Simulation summary

When MgSc2Se (R-3m) is calculated with GGA-PBEsol, the resistivity times mean free path, ρλ (mean over directions) is 19.65 10⁻¹⁶ Ω m², the resistivity times mean free path, ρλ (in the basal plane) is 19.28 10⁻¹⁶ Ω m², the resistivity times mean free path, ρλ (along c) is 20.43 10⁻¹⁶ Ω m², the Poisson's ratio (Hill average) is 0.269, the longitudinal speed of sound in a polycrystal is 5.173 km/s and the transverse speed of sound in a polycrystal is 2.908 km/s. When RhIn2 (P4/mmm) is calculated with GGA-PBEsol, the resistivity times mean free path, ρλ (mean over directions) is 10.95 10⁻¹⁶ Ω m², the resistivity times mean free path, ρλ (in the basal plane) is 8.878 10⁻¹⁶ Ω m², the resistivity times mean free path, ρλ (along c) is 20.58 10⁻¹⁶ Ω m², the energy relative to the I4/mcm structure is 22.01 meV/atom, the Poisson's ratio (Hill average) is 0.310 and the longitudinal speed of sound in a polycrystal is 4.437 km/s. We ran GGA-PBEsol on Ni2CaSi (R-3m) and found that its resistivity times mean free path, ρλ (mean over directions) is 9.398 10⁻¹⁶ Ω m², its resistivity times mean free path, ρλ (in the basal plane) is 6.711 10⁻¹⁶ Ω m², its resistivity times mean free path, ρλ (along c) is 47.19 10⁻¹⁶ Ω m², its Poisson's ratio (Hill average) is 0.300, its longitudinal speed of sound in a polycrystal is 5.557 km/s and its transverse speed of sound in a polycrystal is 2.972 km/s. When ZnAuSrBa (R3m) is calculated with GGA-PBEsol, the resistivity times mean free path, ρλ (mean over directions) is 18.09 10⁻¹⁶ Ω m², the resistivity times mean free path, ρλ (in the basal plane) is 15.99 10⁻¹⁶ Ω m², the resistivity times mean free path, ρλ (along c) is 24.53 10⁻¹⁶ Ω m², the Poisson's ratio (Hill average) is 0.331, the longitudinal speed of sound in a polycrystal is 2.306 km/s and the transverse speed of sound in a polycrystal is 1.159 km/s. When HfIrAuIn (F-43m) is calculated with GGA-PBEsol, the resistivity times mean free path, ρλ (mean over directions) is 11.72 10⁻¹⁶ Ω m². When SrAgNiZn (R3m) is calculated with GGA-PBEsol, the resistivity times mean free path, ρλ (mean over directions) is 14.57 10⁻¹⁶ Ω m², the resistivity times mean free path, ρλ (in the basal plane) is 11.60 10⁻¹⁶ Ω m², the resistivity times mean free path, ρλ (along c) is 29.86 10⁻¹⁶ Ω m², the Poisson's ratio (Hill average) is 0.350, the longitudinal speed of sound in a polycrystal is 3.632 km/s and the transverse speed of sound in a polycrystal is 1.744 km/s. When InNbMg2 (P4/mmm) is calculated with GGA-PBEsol, the resistivity times mean free path, ρλ (mean over directions) is 20.00 10⁻¹⁶ Ω m², the resistivity times mean free path, ρλ (in the basal plane) is 20.14 10⁻¹⁶ Ω m², the resistivity times mean free path, ρλ (along c) is 19.71 10⁻¹⁶ Ω m², the Poisson's ratio (Hill average) is 0.223, the longitudinal speed of sound in a polycrystal is 5.398 km/s and the transverse speed of sound in a polycrystal is 3.223 km/s. When Ru2Ni (I4/mmm) is calculated with GGA-PBEsol, the resistivity times mean free path, ρλ (mean over directions) is 4.969 10⁻¹⁶ Ω m², the resistivity times mean free path, ρλ (in the basal plane) is 4.235 10⁻¹⁶ Ω m², the resistivity times mean free path, ρλ (along c) is 7.603 10⁻¹⁶ Ω m², the Poisson's ratio (Hill average) is 0.271, the longitudinal speed of sound in a polycrystal is 6.554 km/s and the transverse speed of sound in a polycrystal is 3.676 km/s. We ran GGA-PBEsol on CuNiIrBa (R3m) and found that its resistivity times mean free path, ρλ (mean over directions) is 23.17 10⁻¹⁶ Ω m², its resistivity times mean free path, ρλ (in the basal plane) is 16.48 10⁻¹⁶ Ω m², its resistivity times mean free path, ρλ (along c) is 123.1 10⁻¹⁶ Ω m² and its Poisson's ratio (Hill average) is 0.336. When CuAl2Ta (P4/mmm) is calculated with GGA-PBEsol, the resistivity times mean free path, ρλ (mean over directions) is 15.30 10⁻¹⁶ Ω m², the resistivity times mean free path, ρλ (in the basal plane) is 16.41 10⁻¹⁶ Ω m², the resistivity times mean free path, ρλ (along c) is 13.48 10⁻¹⁶ Ω m², the Poisson's ratio (Hill average) is 0.247, the longitudinal speed of sound in a polycrystal is 5.721 km/s and the transverse speed of sound in a polycrystal is 3.317 km/s. When Ru3W (I4/mmm) is calculated with GGA-PBEsol, the resistivity times mean free path, ρλ (mean over directions) is 6.184 10⁻¹⁶ Ω m², the resistivity times mean free path, ρλ (in the basal plane) is 6.168 10⁻¹⁶ Ω m², the resistivity times mean free path, ρλ (along c) is 6.218 10⁻¹⁶ Ω m², the Poisson's ratio (Hill average) is 0.267, the longitudinal speed of sound in a polycrystal is 6.360 km/s and the transverse speed of sound in a polycrystal is 3.588 km/s. We ran GGA-PBEsol on Hf2MoAg (P4/mmm) and found that its resistivity times mean free path, ρλ (mean over directions) is 10.16 10⁻¹⁶ Ω m², its resistivity times mean free path, ρλ (in the basal plane) is 10.34 10⁻¹⁶ Ω m², its resistivity times mean free path, ρλ (along c) is 9.819 10⁻¹⁶ Ω m², its Poisson's ratio (Hill average) is 0.338, its longitudinal speed of sound in a polycrystal is 4.084 km/s and its transverse speed of sound in a polycrystal is 2.019 km/s.